Simulation summary

- Ta14MoW in Cmmm, No. 65: SevenNet-l3i5 (machine-learned potential) ΔHf -0.03 eV per atom
- NbSn2 (100) in I4/mmm, No. 139, 7.3 Å slab: GGA-PBEsol specific surface energy 1.60 J/m²
- Cs6RbKAu4P4 in Cm: r²SCAN computed VBM–CBM gap 0.96 eV
- FeCl4 (iron tetrachloride) in Cmmm, No. 65: rVV10 maximum local spin moment 1.659 μB
- RbCrI3 (100) in C2/m, No. 12, 6.8 Å slab: PBEsol+DMFT long-time d-shell moment in the paramagnet (maximum over sites) 4.040 μB, instantaneous d-shell moment (maximum over sites) 4.098 μB
- Cu6Zn5Al (010) in Cmmm, No. 65, 6.3 Å slab: SOGGA E_vac − EF 4.69 eV
- V2O5 in C2/m, sheet, 2 layers: mBEEF conduction band minimum below the vacuum level 7.00 eV [expt.: V2O5 (Pmmn): electron affinity = 6.46 eV]
- NbWCo6 in P-6m2, No. 187, neutral C at an interstitial site, 24-atom supercell, elemental reference states: SevenNet-l3i5 (machine-learned potential) defect formation energy 1.04 eV
- ZnB2C8N8 (zinc tetracyanoborate), neutral C-on-N antisite defect (site 2 of 2) in a sheet, periodic cell with 19 atoms: HSE computed widest gap in the density of states around EF 4.173 eV, computed E_gap (HOMO-LUMO) 2.200 eV, total magnetization of the cell 1 μB, maximum local spin moment 0.263 μB
- ZrSnS3Se in C2/m, No. 12, Pb incorporated on the Sn sublattice (next to 4 S and 2 Se), 1 out of 4: PET-OMAD-S+D3(BJ) (machine-learned potential) energy of substitution 1.32 eV
- BeIn2SiN4 in I-42m, No. 121: r2SCAN+D3(BJ) mh* (harmonic average over directions) 0.447 m₀
- Ir2Co2NiAl5, (110) slab, t_film ≈ 8 Å, surface ∥ parent {101}_tet, Si replacing the outermost Al: vdW-DF3-opt2 E_vac − EF 4.84 eV
- 4H-NbSe2 in P-6m2, Cd substituting for Nb (site 3 of 3), 1 in 12: rVV10 density of states N(E) averaged over approximately EF ± 0.4 eV 0.713 states/eV per atom
- Mg4Co in I4/m, No. 87: r²SCAN unit cell dimension a 7.670 Å, c 3.120 Å
- NaNiO2 (sodium nickelate) in Pmmn, No. 59, (100) surface plane, 8.4 Å slab: HSE12 maximum local spin moment 1.632 μB
- NbV4In in F-43m, No. 216, neutral vanadium-on-In antisite defect, 24-atom supercell, elemental reference states: GGA-PBEsol defect formation energy -0.15 eV
- Ta2Pd in P4/nmm, No. 129: HSE computed VBM–CBM gap 0.00 eV
- Ca2Ir2GaAl in C2/c, No. 15, Au incorporated on the Ir sublattice, 1 out of 8: optPBE-vdW density of states N(E) averaged over approximately EF ± 0.4 eV 0.440 states/eV per atom
- CrPt2Ni in P4/mmm, No. 123, W incorporated on the Cr sublattice, with 12.5% tungsten: r²SCAN unit cell dimension a 3.846 Å, c 3.717 Å, average bond length at the dopant site (12 nearest neighbors) 2.670 Å, volumetric strain based on volume per atom 0.590 %
- Ti3Pd2 (110) in P4/mmm, No. 123, 4.0 Å slab: r²SCAN average nearest-neighbor distance ⟨dNN⟩ 2.648 Å, distance between the top and bottom atomic planes of the slab 1.999 Å, closest atom–atom distance 2.630 Å
- BaSnO3 (barium tin oxide) in Imma, No. 74, Ga incorporated on the Sn sublattice, 1 out of 6: GGA-PBEsol energy of substitution 1.55 eV
- Ca3BSbO3 in P63/mmc, No. 194, Cl incorporated on the O sublattice, 1 out of 18: r2SCAN+D3(BJ)-ATM (remark: doubtful) total magnetization of the cell 0.950 μB
- TiPtIn in P-62m, No. 189: r²SCAN net spin moment 0.16 μ_B/atom
- Y5Te (110) in P4/mmm, No. 123, 10.7 Å slab: r2SCAN+D3(BJ) density of states N(E) averaged over approximately EF ± 0.2 eV 1.460 states/eV per atom
- Y4BiTe3 (100) in I4/mmm, No. 139, 6.1 Å slab: GGA-PBEsol specific surface energy 0.39 J/m²
- Pt5NiGeSi2 in Cm, No. 8, neutral Pt vacancy (11-fold site), periodic cell with 27 atoms: r²SCAN density of states N(E) averaged over approximately EF ± 0.4 eV 0.249 states/eV per atom
- TiMoCN in P63mc, No. 186: HSE density of states N(E) averaged over approximately EF ± 0.4 eV 0.231 states/eV per atom, degree of spin polarisation around EF -1.59 %, maximum local spin moment 0.560 μB
- AuIn2 in Fm-3m, No. 225, Y incorporated on the In sublattice, 1 out of 16: r2SCAN+SOC (remark: doubtful) energy of substitution -1.12 eV
- HfNbMnCo in F-43m, No. 216, neutral O at an interstitial site, 32-atom supercell, elemental reference states: GGA-PBEsol defect formation energy -3.25 eV
- Cd2OS in P3m1, No. 156, neutral S vacancy, 36-atom supercell, elemental reference states: HSE (remark: doubtful: it includes the strain energy of another functional's geometry) defect formation energy 1.42 eV
- MgCu2O4 in I41/amd, neutral Mg vacancy, 28-atom cell: HISS (remark: doubtful) computed widest gap in the density of states around EF 1.086 eV
- Ba2CN2Br2 in C2/m, No. 12: r2SCAN50 computed VBM–CBM gap 7.64 eV